Computed values

When Ga replacing Si in monoclinic Sr<sub>2</sub>SiO<sub>4</sub> (1 in every 4 substituted) is calculated with optPBE-vdW, the total magnetization of the cell is 1 μB and the maximum atom-resolved spin moment is 0.436 μB. We ran r2SCAN+rVV10 on RaCd<sub>2</sub>As<sub>2</sub> (space group P-3m1) (remark: doubtful: it includes the strain energy of another functional's geometry) and found that its heat of formation is -0.73 eV/atom. When a (101)-oriented film of WGe<sub>2</sub> (around 12 Å in thickness) is calculated with DFT (PBEsol), the DOS within ~0.2 eV of E<sub>F</sub> is 0.404 states/eV per atom. When In<sub>4</sub>GaP<sub>4</sub>As(100) (space group I-4m2) (8.2 Å slab) is calculated with hybrid DFT (HSE06), the ionisation energy is 5.50 eV. When Zr<sub>3</sub>ZnIn<sub>2</sub> (space group P4/mmm) is calculated with hybrid DFT (HSE06), the DOS within ~0.4 eV of E<sub>F</sub> is 0.587 states/eV per atom. When IrF<sub>3</sub>(11-20) (space group R-3c) (12.4 Å slab) is calculated with rMS-RPBEl, the E<sub>vac</sub> − E<sub>CBM</sub> is 5.93 eV. We ran DFT (PBEsol) on a two-dimensional crystal of Hf<sub>2</sub>Pt<sub>3</sub>S<sub>7</sub>Se<sub>3</sub> (remark: doubtful) and found that its ionisation energy is 5.44 eV. When WGaSe<sub>4</sub> (space group C2/m) is calculated with DFT (PBEsol), the compression modulus is 66 GPa.